Computed values

When polar orthorhombic (Pca21) ZrO2 with La on 3.12% of the cation sites, Ga on 3.12% of the cation sites and compensating vacancies on 1.56% of the O sites (stress-free, one quasi-random Zr30LaGaO63 cell, single domain, axis 1 the long one and 3 along the polarization as counted from fluorite) is calculated with r2SCAN+rVV10 (remark: not checked against measurements), the e33 piezoelectric coefficient is -1.82 C/m2, the e31 piezoelectric coefficient is -1.52 C/m2, the e32 piezoelectric coefficient is -2.04 C/m2, the e15 piezoelectric coefficient is -0.20 C/m2 and the e24 piezoelectric coefficient is 0.58 C/m2.
We ran LDA on wurtzite ZnO with Ti on 2.08% of the cation sites and compensating vacancies on 2.08% of the cation sites (stress-free, one quasi-random Zn46TiO48 cell, single domain) (remark: not checked against measurements) and found that its e33 piezoelectric coefficient is 1.27 C/m2, its e31 piezoelectric coefficient is -0.69 C/m2, its e15 piezoelectric coefficient is -0.51 C/m2 and its effective piezoelectric stress coefficient e31,f of a clamped film is -1.34 C/m2.
We ran PBEsol on wurtzite-structure Al0.75Sc0.25N with 12.5% of its cation sites occupied by In (stress-free, one quasi-random Al30Sc12In6N48 cell, single domain) (remark: not checked against measurements) and found that its e33 piezoelectric coefficient is 2.07 C/m2, its e31 piezoelectric coefficient is -0.69 C/m2, its e15 piezoelectric coefficient is -0.32 C/m2 and its effective piezoelectric stress coefficient e31,f of a clamped film is -1.81 C/m2.
When wurtzite AlN with Mg on 16.7% of the cation sites and Ti on 16.7% of the cation sites ((0001) film at -1% biaxial strain, one quasi-random Al32Mg8Ti8N48 cell, single domain) is calculated with PBEsol (remark: not checked against measurements), the e33 piezoelectric coefficient is 1.67 C/m2, the e31 piezoelectric coefficient is -0.67 C/m2, the e15 piezoelectric coefficient is -0.32 C/m2 and the effective piezoelectric stress coefficient e31,f of a clamped film is -1.43 C/m2.
We ran PBEsol on polar orthorhombic (Pca21) HfO2 with Y on 6.25% of the cation sites and Nb on 6.25% of the cation sites ((001) film at +2% biaxial strain, one quasi-random Hf28Y2Nb2O64 cell, single domain, axis 1 the long one and 3 along the polarization as counted from fluorite) (remark: not checked against measurements) and found that its e33 piezoelectric coefficient is -2.09 C/m2, its e31 piezoelectric coefficient is -3.17 C/m2, its e32 piezoelectric coefficient is -1.91 C/m2, its e15 piezoelectric coefficient is -0.61 C/m2 and its e24 piezoelectric coefficient is 0.51 C/m2.
When wurtzite AlN:Be (6.25% of cation sites) with compensating N vacancies (2.08% of N sites) (stress-free, one quasi-random Al45Be3N47 cell, single domain) is calculated with LDA (remark: not checked against measurements), the e33 piezoelectric coefficient is 1.67 C/m2, the e31 piezoelectric coefficient is -0.61 C/m2, the e15 piezoelectric coefficient is -0.33 C/m2 and the effective piezoelectric stress coefficient e31,f of a clamped film is -1.14 C/m2.
We ran r²SCAN on gadolinium- and silicon-doped Pca2_1 ZrO2 with the two dopants on 12.5% and 6.25% of the cation sites respectively and 3.12% of the O sites vacant for charge compensation (stress-free, one quasi-random Zr26Gd4Si2O62 cell, single domain, axis 1 the long one and 3 along the polarization as counted from fluorite) (remark: not checked against measurements; the polar phase is strongly distorted; functionals disagree widely) and found that its e33 piezoelectric coefficient is -0.84 C/m2.
We ran r²SCAN on polar orthorhombic (Pca21) ZrO2 with Ge on 3.12% of the cation sites and Ti on 3.12% of the cation sites (stress-free, one quasi-random Zr30GeTiO64 cell, single domain, axis 1 the long one and 3 along the polarization as counted from fluorite) (remark: not checked against measurements) and found that its e33 piezoelectric coefficient is -1.79 C/m2, its e31 piezoelectric coefficient is -2.81 C/m2, its e32 piezoelectric coefficient is -2.25 C/m2, its e15 piezoelectric coefficient is -0.50 C/m2 and its e24 piezoelectric coefficient is 0.92 C/m2.
When AlN (wurtzite), Ca content 12.5% and Si content 12.5% of cation sites (stress-free, one quasi-random Al36Ca6Si6N48 cell, single domain) is calculated with r2SCAN+rVV10 (remark: not checked against measurements), the e33 piezoelectric coefficient is 1.42 C/m2, the e31 piezoelectric coefficient is -0.53 C/m2, the e15 piezoelectric coefficient is -0.37 C/m2 and the effective piezoelectric stress coefficient e31,f of a clamped film is -1.01 C/m2.
We ran r²SCAN on GaN (wurtzite), Be content 16.7% and Ti content 16.7% of cation sites (stress-free, one quasi-random Ga32Be8Ti8N48 cell, single domain) (remark: not checked against measurements) and found that its e33 piezoelectric coefficient is 1.11 C/m2, its e31 piezoelectric coefficient is -0.25 C/m2, its e15 piezoelectric coefficient is -0.10 C/m2 and its effective piezoelectric stress coefficient e31,f of a clamped film is -0.64 C/m2.
When AlN (wurtzite), Mg content 16.7% and Si content 16.7% of cation sites (stress-free, one quasi-random Al32Mg8Si8N48 cell, single domain) is calculated with r²SCAN (remark: not checked against measurements), the e33 piezoelectric coefficient is 1.39 C/m2, the e31 piezoelectric coefficient is -0.56 C/m2, the e15 piezoelectric coefficient is -0.29 C/m2 and the effective piezoelectric stress coefficient e31,f of a clamped film is -0.97 C/m2.
When polar Pca2₁ Hf0.75Zr0.25O2 containing Al on 12.5% of cation sites together with compensating O-site vacancies on 3.12% of O sites (stress-free, one quasi-random Hf21Zr7Al4O62 cell, single domain, axis 1 the long one and 3 along the polarization as counted from fluorite) is calculated with LDA (remark: not checked against measurements), the e33 piezoelectric coefficient is -2.34 C/m2, the e31 piezoelectric coefficient is -1.66 C/m2, the e32 piezoelectric coefficient is -1.69 C/m2, the e15 piezoelectric coefficient is -0.11 C/m2 and the e24 piezoelectric coefficient is 0.66 C/m2.
When wurtzite-structure AlN with 8.33% of its cation sites occupied by Er (stress-free, one quasi-random Al44Er4N48 cell, single domain) is calculated with PBEsol (remark: not checked against measurements), the e33 piezoelectric coefficient is 1.78 C/m2, the e31 piezoelectric coefficient is -0.69 C/m2, the e15 piezoelectric coefficient is -0.34 C/m2 and the effective piezoelectric stress coefficient e31,f of a clamped film is -1.36 C/m2.
We ran r2SCAN+rVV10 on polar Pca2₁ HfO2 containing Be on 3.12% of cation sites together with compensating O-site vacancies on 1.56% of O sites ((001) film at -2% biaxial strain, one quasi-random Hf31BeO63 cell, single domain, axis 1 the long one and 3 along the polarization as counted from fluorite) (remark: not checked against measurements) and found that its e33 piezoelectric coefficient is -1.08 C/m2, its e31 piezoelectric coefficient is -0.87 C/m2, its e32 piezoelectric coefficient is -1.51 C/m2, its e15 piezoelectric coefficient is 0.03 C/m2 and its e24 piezoelectric coefficient is 0.74 C/m2.
When polar orthorhombic (Pca21) HfO2 with N on 1.56% of the anion sites and F on 1.56% of the anion sites (stress-free, Hf32O62NF cell, single domain, axis 1 the long one and 3 along the polarization as counted from fluorite) is calculated with HSE06 (remark: not checked against measurements), the e33 piezoelectric coefficient is -1.18 C/m2, the e31 piezoelectric coefficient is -1.81 C/m2, the e32 piezoelectric coefficient is -1.37 C/m2, the e15 piezoelectric coefficient is -0.31 C/m2 and the e24 piezoelectric coefficient is 0.52 C/m2.
We ran r2SCAN+rVV10 on wurtzite-structure AlN with 16.7% of its cation sites occupied by Lu ((0001) film at 0% biaxial strain, one quasi-random Al40Lu8N48 cell, single domain) (remark: not checked against measurements) and found that its e33 piezoelectric coefficient is 1.85 C/m2, its e31 piezoelectric coefficient is -0.70 C/m2, its e15 piezoelectric coefficient is -0.32 C/m2 and its effective piezoelectric stress coefficient e31,f of a clamped film is -1.48 C/m2.
We ran PBEsol on polar orthorhombic (Pca21) HfO2 with Nd on 12.5% of the cation sites and compensating vacancies on 3.12% of the O sites (stress-free, one quasi-random Hf28Nd4O62 cell, single domain, axis 1 the long one and 3 along the polarization as counted from fluorite) (remark: not checked against measurements; the polar phase is strongly distorted) and found that its e33 piezoelectric coefficient is -0.28 C/m2, its e31 piezoelectric coefficient is -0.08 C/m2, its e32 piezoelectric coefficient is -0.49 C/m2, its e15 piezoelectric coefficient is 0.25 C/m2 and its e24 piezoelectric coefficient is 0.72 C/m2.
When wurtzite AlN with La on 8.33% of the cation sites ((0001) film at -2% biaxial strain, one quasi-random Al44La4N48 cell, single domain) is calculated with r2SCAN+rVV10 (remark: not checked against measurements), the e33 piezoelectric coefficient is 1.16 C/m2, the e31 piezoelectric coefficient is -0.68 C/m2, the e15 piezoelectric coefficient is -0.59 C/m2 and the effective piezoelectric stress coefficient e31,f of a clamped film is -1.03 C/m2.
When polar orthorhombic (Pca21) HfO2 with Ti on 9.38% of the cation sites (stress-free, one quasi-random Hf29Ti3O64 cell, single domain, axis 1 the long one and 3 along the polarization as counted from fluorite) is calculated with LDA (remark: not checked against measurements), the e33 piezoelectric coefficient is -1.75 C/m2, the e31 piezoelectric coefficient is -2.09 C/m2, the e32 piezoelectric coefficient is -1.76 C/m2, the e15 piezoelectric coefficient is -0.38 C/m2 and the e24 piezoelectric coefficient is 0.76 C/m2.
We ran PBEsol on wurtzite-structure AlN with 33.3% of its cation sites occupied by La ((0001) film at +1% biaxial strain, one quasi-random Al32La16N48 cell, single domain) (remark: not checked against measurements) and found that its e33 piezoelectric coefficient is 1.42 C/m2, its e31 piezoelectric coefficient is -0.83 C/m2, its e15 piezoelectric coefficient is -0.76 C/m2 and its effective piezoelectric stress coefficient e31,f of a clamped film is -1.48 C/m2.
When polar Pca2₁ HfO2 containing Sr on 3.12% of cation sites together with compensating O-site vacancies on 1.56% of O sites ((111) film at -1% biaxial strain, one quasi-random Hf31SrO63 cell, single domain, axis 1 the long one and 3 along the polarization as counted from fluorite) is calculated with r²SCAN (remark: not checked against measurements), the e33 piezoelectric coefficient is -1.39 C/m2, the e31 piezoelectric coefficient is -1.49 C/m2, the e32 piezoelectric coefficient is -1.56 C/m2, the e15 piezoelectric coefficient is -0.23 C/m2 and the e24 piezoelectric coefficient is 0.57 C/m2.
When Sr-doped ferroelectric HfO2 (Pca21, 6.25% cation substitution, 3.12% of O sites vacant for charge compensation) with dopants filling adjacent (001) cation planes one after another (stress-free, Hf30Sr2O62 cell, single domain, axis 1 the long one and 3 along the polarization as counted from fluorite) is calculated with r²SCAN (remark: not checked against measurements), the e33 piezoelectric coefficient is -1.10 C/m2, the e31 piezoelectric coefficient is -1.43 C/m2, the e32 piezoelectric coefficient is -1.95 C/m2, the e15 piezoelectric coefficient is -0.24 C/m2 and the e24 piezoelectric coefficient is 0.50 C/m2.
We ran r2SCAN+rVV10 on polar orthorhombic (Pca21) Hf0.5Zr0.5O2 with Y on 6.25% of the cation sites and compensating vacancies on 1.56% of the O sites ((111) film at +2% biaxial strain, one quasi-random Hf15Zr15Y2O63 cell, single domain, axis 1 the long one and 3 along the polarization as counted from fluorite) (remark: not checked against measurements) and found that its e33 piezoelectric coefficient is -1.33 C/m2, its e31 piezoelectric coefficient is -2.12 C/m2, its e32 piezoelectric coefficient is -1.86 C/m2, its e15 piezoelectric coefficient is -0.31 C/m2 and its e24 piezoelectric coefficient is 0.70 C/m2.
When germanium-doped Hf0.5Zr0.5O2 in the polar Pca2_1 phase, Ge on 6.25% of cation sites (stress-free, one quasi-random Hf15Zr15Ge2O64 cell, single domain, axis 1 the long one and 3 along the polarization as counted from fluorite) is calculated with PBEsol (remark: not checked against measurements), the e33 piezoelectric coefficient is -1.65 C/m2, the e31 piezoelectric coefficient is -2.32 C/m2, the e32 piezoelectric coefficient is -1.78 C/m2, the e15 piezoelectric coefficient is -0.43 C/m2 and the e24 piezoelectric coefficient is 0.87 C/m2.
When cerium-doped ZrO2 in the polar Pca2_1 phase, Ce on 6.25% of cation sites ((111) film at +2% biaxial strain, one quasi-random Zr30Ce2O64 cell, single domain, axis 1 the long one and 3 along the polarization as counted from fluorite) is calculated with r2SCAN+rVV10 (remark: not checked against measurements), the e33 piezoelectric coefficient is -1.67 C/m2, the e31 piezoelectric coefficient is -2.51 C/m2, the e32 piezoelectric coefficient is -2.15 C/m2, the e15 piezoelectric coefficient is -0.35 C/m2 and the e24 piezoelectric coefficient is 0.77 C/m2.
When wurtzite-structure Ga0.75Sc0.25N with 12.5% of its cation sites occupied by B (stress-free, one quasi-random Ga30Sc12B6N48 cell, single domain) is calculated with r2SCAN+rVV10 (remark: not checked against measurements), the e33 piezoelectric coefficient is 2.12 C/m2, the e31 piezoelectric coefficient is -0.48 C/m2, the e15 piezoelectric coefficient is -0.19 C/m2 and the effective piezoelectric stress coefficient e31,f of a clamped film is -1.51 C/m2.
When polar orthorhombic (Pca21) ZrO2 with Ce on 9.38% of the cation sites (stress-free, one quasi-random Zr29Ce3O64 cell, single domain, axis 1 the long one and 3 along the polarization as counted from fluorite) is calculated with PBEsol (remark: not checked against measurements), the e33 piezoelectric coefficient is -1.69 C/m2, the e31 piezoelectric coefficient is -1.38 C/m2, the e32 piezoelectric coefficient is -1.69 C/m2, the e15 piezoelectric coefficient is -0.18 C/m2 and the e24 piezoelectric coefficient is 0.79 C/m2.
We ran r²SCAN on tin-doped HfO2 in the polar Pca2_1 phase, Sn on 12.5% of cation sites (stress-free, one quasi-random Hf28Sn4O64 cell, single domain, axis 1 the long one and 3 along the polarization as counted from fluorite) (remark: not checked against measurements) and found that its e33 piezoelectric coefficient is -2.12 C/m2, its e31 piezoelectric coefficient is -3.44 C/m2, its e32 piezoelectric coefficient is -1.95 C/m2, its e15 piezoelectric coefficient is -0.52 C/m2 and its e24 piezoelectric coefficient is 0.39 C/m2.
When aluminum- and silicon-doped Pca2_1 Hf0.5Zr0.5O2 with the two dopants on 6.25% and 3.12% of the cation sites respectively and 1.56% of the O sites vacant for charge compensation (stress-free, one quasi-random Zr15Hf14Al2SiO63 cell, single domain, axis 1 the long one and 3 along the polarization as counted from fluorite) is calculated with HSE06 (remark: not checked against measurements; the polar phase is strongly distorted), the e33 piezoelectric coefficient is -1.67 C/m2, the e31 piezoelectric coefficient is -2.17 C/m2, the e32 piezoelectric coefficient is -1.49 C/m2, the e15 piezoelectric coefficient is -0.43 C/m2 and the e24 piezoelectric coefficient is 0.70 C/m2.
When wurtzite-structure AlN with 33.3% of its cation sites occupied by Gd ((0001) film at -2% biaxial strain, one quasi-random Al32Gd16N48 cell, single domain) is calculated with LDA (remark: not checked against measurements), the e33 piezoelectric coefficient is 1.45 C/m2, the e31 piezoelectric coefficient is -0.88 C/m2, the e15 piezoelectric coefficient is -0.69 C/m2 and the effective piezoelectric stress coefficient e31,f of a clamped film is -1.61 C/m2.
When polar Pca2₁ ZrO2 containing Al on 6.25% of cation sites together with compensating O-site vacancies on 1.56% of O sites ((111) film at +1% biaxial strain, one quasi-random Zr30Al2O63 cell, single domain, axis 1 the long one and 3 along the polarization as counted from fluorite) is calculated with r2SCAN+rVV10 (remark: not checked against measurements), the e33 piezoelectric coefficient is -1.21 C/m2, the e31 piezoelectric coefficient is -1.56 C/m2, the e32 piezoelectric coefficient is -1.97 C/m2, the e15 piezoelectric coefficient is -0.25 C/m2 and the e24 piezoelectric coefficient is 1.13 C/m2.
When wurtzite ZnO with Ca on 25% of the cation sites ((0001) film at +1% biaxial strain, one quasi-random Zn36Ca12O48 cell, single domain) is calculated with PBEsol (remark: not checked against measurements), the e33 piezoelectric coefficient is 1.87 C/m2, the e31 piezoelectric coefficient is -0.56 C/m2, the e15 piezoelectric coefficient is -0.38 C/m2 and the effective piezoelectric stress coefficient e31,f of a clamped film is -1.96 C/m2.